DFT results

## hexacelsian (BaAl2Si2O8) [P-3]
QSGW with the vertex results
bandgap Eg (QSGW + vertex): 9.33 eV
minimum direct band gap from QSGW with vertex corrections: 9.52 eV